Calculated properties

Calculations on MnTi3B8 in P6/mmm, hexagonal with DFT-r2SCAN yield a cell volume per atom of 8 Å³ per atom.

With DFT-HSE06, we obtain for ZrSn2O6 in P-31m a calculated bandgap energy of 5.0 eV.

With DFT-r2SCAN, we obtain for Hg3Tl2S4 in C2/c, monoclinic (carriers: holes, per-atom: 0.05) a r2SCAN-calculated critical temperature for superconductivity at a hole doping level of 0.05 per atom of 4.8 K, an anisotropic T_c at a doping of 0.05 holes per atom (r2SCAN) of 4.9 K, an EPC constant λ at a p-type doping level of 0.05 holes/atom (r2SCAN) of 1.20 and a logarithmic average phonon frequency ω_log at 0.05 holes per atom in r2SCAN of 4.6 meV.

With r2SCAN+U, we obtain for Ru3CuO12 in R3c, rhombohedral a cell volume per atom of 19 Å³ per atom.